Simulation summary

According to PBEsol, Ba,W co-doped antipolar orthorhombic Pbca Hf<sub>0.5</sub>Zr<sub>0.5</sub>O<sub>2</sub> with 6.25% Ba and 6.25% W on the cation sites (fully relaxed Hf<sub>14</sub>Zr<sub>14</sub>Ba<sub>2</sub>W<sub>2</sub>O<sub>64</sub> supercell, one special quasi-random structure) (remark: not checked against measurements) has a shortest lattice parameter of the pseudocubic cell of 5.062 Å, a median of the three pseudocubic lattice parameters of 5.112 Å and a longest pseudocubic lattice constant of 5.252 Å.
At the PBEsol level, antipolar orthorhombic (Pbca) ZrO2 with N on 1.56% of the anion sites and H on 1.56% of the anion sites (stress-free, Zr32O62NH cell) (remark: not checked against measurements) shows a shortest lattice parameter of the pseudocubic cell of 5.023 Å, a median of the three pseudocubic lattice parameters of 5.079 Å and a longest pseudocubic lattice constant of 5.245 Å.
According to PBEsol, Ca,Nb co-doped antipolar orthorhombic Pbca HfO<sub>2</sub> with 3.12% Ca and 6.25% Nb on the cation sites (fully relaxed Hf<sub>29</sub>Nb<sub>2</sub>CaO<sub>64</sub> supercell, one special quasi-random structure) (remark: not checked against measurements) has a shortest lattice parameter of the pseudocubic cell of 4.989 Å, a median of the three pseudocubic lattice parameters of 5.049 Å and a longest pseudocubic lattice constant of 5.218 Å.
At the r2SCAN level, polar orthorhombic (Pca21) ZrO2 with Ca on 6.25% of the cation sites and compensating vacancies on 3.12% of the O sites (clamped to the polar phase's (001) plane at -2% biaxial strain, in its own lowest orientation, one quasi-random Zr30Ca2O62 cell) (remark: not checked against measurements) shows a shortest lattice parameter of the pseudocubic cell of 4.999 Å, a median of the three pseudocubic lattice parameters of 5.134 Å and a longest pseudocubic lattice constant of 5.301 Å.
According to LDA, polar o-HfO<sub>2</sub> with 12.5% of the cations replaced by La and 3.12% of the O sites left vacant as compensation (epitaxially strained to the (111) plane of the polar phase at 0% biaxial strain, in its own lowest-energy orientation, single Hf<sub>28</sub>La<sub>4</sub>O<sub>62</sub> SQS) (remark: not checked against measurements) has a shortest lattice parameter of the pseudocubic cell of 5.059 Å, a median of the three pseudocubic lattice parameters of 5.103 Å and a longest pseudocubic lattice constant of 5.199 Å.
At the PBEsol level, the antipolar Pbca phase of ZrO<sub>2</sub> with Ga substituted on 6.25% of the cation sites and 1.56% of the O sites vacant for charge compensation (epitaxially strained to the (111) plane of the polar phase at -3% biaxial strain, in its own lowest-energy orientation, single Zr<sub>30</sub>Ga<sub>2</sub>O<sub>63</sub> SQS) (remark: not checked against measurements) shows a shortest lattice parameter of the pseudocubic cell of 4.959 Å, a median of the three pseudocubic lattice parameters of 5.032 Å and a longest pseudocubic lattice constant of 5.184 Å.
According to r2SCAN+rVV10, (Y, W) co-doped monoclinic HfO<sub>2</sub> (P21/c) with 6.25% Y and 3.12% W on the cation sites (fully relaxed Hf<sub>29</sub>Y<sub>2</sub>WO<sub>64</sub> supercell, one special quasi-random structure) (remark: not checked against measurements) has a shortest lattice parameter of the pseudocubic cell of 5.103 Å, a median of the three pseudocubic lattice parameters of 5.197 Å and a longest pseudocubic lattice constant of 5.270 Å.
At the LDA level, the tetragonal polymorph of ZrO<sub>2</sub> (P42/nmc) with 9.38% of its cation sites taken by Ga and 9.38% by V (fully relaxed Zr<sub>26</sub>Ga<sub>3</sub>V<sub>3</sub>O<sub>64</sub> supercell, one special quasi-random structure) (remark: not checked against measurements; the tetragonal cell is distorted, and is tetragonal only on average) shows a shortest lattice parameter of the pseudocubic cell of 4.986 Å, a median of the three pseudocubic lattice parameters of 5.000 Å and a longest pseudocubic lattice constant of 5.182 Å.